Computed values

A neutral Ga-on-Ti antisite (site 1 of 2) in Ti6GaSi (P-6m2) (24-atom cell, from the pure elements) was studied in HSE06 (remark: doubtful: it includes the strain energy of another functional's geometry), where its defect formation enthalpy ΔH_f equals -0.01 eV.

V4Cr (10-11) (R-3m, no. 166) (3.4-Å-thick slab) was studied in HSEsol (remark: doubtful: it includes the strain energy of another functional's geometry), where its specific surface energy equals 3.05 J/m2.

Cu2AlTeSe2 (Cmc2_1, no. 36) was studied in MACE-MPA-0 (machine-learned potential), where its volume per atom equals 23.9 Å³ per atom.

Within HSE06, a barium atom occupying a lanthanum lattice site in MgLaRhGe2 (I-4m2, no. 119) (1 of 5 replaced) is found to have an energy of substitution of 1.92 eV.

A barium atom occupying a strontium lattice site in Sr2CaO3 (P-3m1, no. 164) (1 of 8 replaced) was studied in HSE06 (remark: doubtful: it includes the strain energy of another functional's geometry), where its energy of substitution equals 0.80 eV.

Hf2V3Fe (P6_3/mmc, no. 194) was studied in r2SCAN, where its N(E) within ~0.4 eV of E_F equals 0.922 states/eV per atom.

Within PET-OMAD-S (machine-learned potential), Sc5Sb4Se (I4/m, no. 87) is found to have a volume per atom of 23.5 Å³ per atom.

Within PBEsol, a scandium atom occupying a calcium lattice site (12-fold site) in Ca3Pd9B2Ge (P-3, no. 147) (1 of 9 replaced) is found to have a N(E) within ~0.4 eV of E_F of 0.334 states/eV per atom.

Within EAM (force field), MgPdAu6 (Fmmm) is found to have a B_0 of 149 GPa.

Na3LiN12 (C2/m, no. 12) was studied in PET-MAD-S 1.6 (machine-learned potential), where its VRH shear modulus G equals 12.62 GPa, its aggregate Young's modulus Y (VRH) equals 32.78 GPa, its maximum phonon frequency at Γ (simulation cell) equals 2201 cm⁻¹, its mixing energy relative to LiN3 and NaN3 in the C2/m structure equals 10.60 meV per atom, its Hill-averaged Poisson ratio equals 0.299 and its v_L (polycrystal) equals 4.793 km/s.

Within HSE06, CaPdAuAg (I-4m2, no. 119) is found to have a N(E) within ~0.4 eV of E_F of 0.230 states/eV per atom.

Within PBEsol, the (110) surface of Ti4AgZn (P4/mmm) (8.3 Å film) is found to have an E_vac − E_F of 4.16 eV.

Within r2SCAN+SOC, ScNbN2 (11-20) (P6_3/mmc, no. 194) (6.1-Å-thick slab) is found to have an E_vac − E_F of 3.21 eV.

A sheet of AsP (C2/m) (2 layers) was studied in mBEEF, where its CBM depth below vacuum equals 4.26 eV.

Within HSE06, neutral palladium on the copper site in Hf4PdCu (P4/mmm, no. 123) (54-site supercell) is found to have a N(E) within ~0.4 eV of E_F of 0.535 states/eV per atom.

Na substituting for Ca in BaCaMn2O5 (P4/mmm) (1 in 4) was studied in PBEsol (remark: not the ground state), where its N(E) within ~0.4 eV of E_F equals 0.267 states/eV per atom, its spin polarisation near the Fermi level equals 21.34 %, its net magnetic moment of the simulation cell (spin only) equals 30.52 Bohr magnetons and its max. atomic spin moment m_s equals 3.130 Bohr magnetons.

Within PBEsol, a (11-20)-oriented slab of SrCu3 (ca. 10 Å thick, outermost copper exchanged for gold) is found to have a mean nearest-neighbour (NN) spacing of 2.616 Å, a z_max − z_min of the atomic positions of 8.907 Å and a nearest-neighbour distance from a substitution site to the rest of the slab of 2.547 Å.

Within LDA, the (110) surface of CoSn4 (Ccce) (5.4 Å film) is found to have a computed band-gap energy of 0.00 eV.

Within HSE12, Ga4AlP4As (I-4m2, no. 119) is found to have a computed band-gap energy of 2.37 eV.

Pd7Ag2 (10-11) (P-31m, no. 162) (10.6-Å-thick slab) was studied in HSE06, where its N(E) within ~0.2 eV of E_F equals 0.801 states/eV per atom.

A cadmium atom occupying a gallium lattice site (site 4 of 6) in Ga6N3P2As (Pm, no. 6) (1 of 12 replaced) was studied in LDA (remark: doubtful: it includes the strain energy of another functional's geometry), where its energy of substitution equals 1.66 eV.

Within HISS+SOC, La2AsSb (110) (P4/mmm, no. 123) (12.6-Å-thick slab) (remark: doubtful: the gap is so narrow that the bands may be crossed or inverted) is found to have a computed band-gap energy of 0.03 eV.

CsRbH2Cl4 (100) (I422, no. 97) (14.3-Å-thick slab) was studied in SG4, where its ionization potential (IP) equals 6.73 eV.

Within MACE-MPA-0 (machine-learned potential), TaPt2Si3 (Pmc21) is found to have a B_0 of 192 GPa.

Within PBEsol, Au4Zn3In (P4/mmm) is found to have a N(E) within ~0.4 eV of E_F of 0.242 states/eV per atom.

Within PBEsol, Cd4HgSeTe4 (Cm, no. 8) is found to have a volume per atom of 32.9 Å³ per atom.

Within PBEsol, RuWO5 (100) (Pmma, no. 51) (3.8-Å-thick slab) is found to have an E_vac − E_F of 4.74 eV.

Within HISS, a phosphorus atom occupying a sulfur lattice site (next to 2 Ta and 1 Zr) in TaZrS4 (P2/m, no. 10) (1 of 16 replaced) (remark: doubtful: the average over energy may be far from the value at the Fermi level itself, and can even change the other way) is found to have a N(E) within ~0.4 eV of E_F of 0.267 states/eV per atom.

Within HSE06, a (0001) film of NbRu3 (about 9 Å thick) is found to have an E_vac − E_F of 4.44 eV.

NbMoPt4 (110) (Pmmm, no. 47) (6.8-Å-thick slab) was studied in r2SCAN, where its E_vac − E_F equals 4.97 eV.

A 2D sheet of SbSeCl (C2/m, no. 12) (1L) was studied in r2SCAN+D3(BJ)-ATM, where its CBM effective mass equals 0.27 m_0.

Within mBEEF, TaRh6Pt5 (010) (Cmmm, no. 65) (11.6-Å-thick slab) is found to have a N(E) within ~0.2 eV of E_F of 1.153 states/eV per atom.